Simulation summary

## rhombohedral Ti4Mo2AlSn in #166, neutral tin antisite on the molybdenum site, pure-element reservoirs, 32-atom supercell
DFT-PBE results
E_form: 0.10 eV